First-principles data

Compound	Space group	Case	Method	B0 [GPa]
TaAu₃	No. 59	-	SevenNet-0 (machine-learned potential)	177
Al₂PAs	No. 1	-	SevenNet-0 (machine-learned potential)	82
TaW₂Ru	No. 225	-	PET-MAD-S 1.6 (machine-learned potential)	245
Ti₃Sn	No. 221	lattice parameters set to Sc₃Sn values	PET-OMat-S (machine-learned potential)	24
Zr₄ZnCdC	No. 2	-	MACE-MPA-0 (machine-learned potential)	96
Cd3Hg2STe4	R3m	-	PET-OMat-S (machine-learned potential)	36
Fe2Co3Ni4	C2/m	-	SevenNet-0 (machine-learned potential)	145
Sc₄GaC₂Sb	No. 187	-	HSE06	103